First-principles data

[DFT-LDA] Li2MnCl4 [I-42m], +1.6% biaxial strain in the (001) plane: net magnetization = 0.71 μ_B/atom